## C on O's site near the interface of amorphous SiO2 on amorphous InGaZnO4 (model 2), 4.0 Å into the amorphous InGaZnO4 from interface 1
r²SCAN results
remark: one site in one model; one charge is only metastable; includes a wider rearrangement of the stack; an unsure charge correction; the same calculation in HSE06 missed its lab check
Et − Ev (+4/+3), a-InGaZnO₄: 3.61 eV

## oxygen vacancy with incorporated hydrogen near the interface between amorphous Al₂O₃ and the amorphous InGaZnO₄ beneath it, at a depth of 0.2 Å in amorphous InGaZnO₄ from interface 1
HISS results
remark: one site in one model; the glass itself may hold the carrier; the passivant doesn't stay bonded at the defect; its depth differs with its charge; the same calculation in HSE06 missed its lab check
Et − Ev (+3/+1), a-InGaZnO₄: 3.17 eV